1. monoclinic Pa1 Te6 Tl3 U2 (C2/m, monoclinic): r²SCAN+rVV10 partial DOS of Tl 6s states at E_F per eV and Tl atom 0.002, partial DOS of Tl 6p states at E_F per eV and Tl atom 0.021, partial DOS of Pa 6d states at E_F per eV and Pa atom 0.21, partial DOS of Pa 5f states at E_F per eV and Pa atom 1.44, partial DOS of U 6d states at E_F per eV and U atom 0.34, partial DOS of U 5f states at E_F per eV and U atom 0.21